Computed values

RaLaFe$_{2}$O$_{5}$ (space group P4/mmm, tetragonal) by r²SCAN -> Young's modulus of elasticity 188 GPa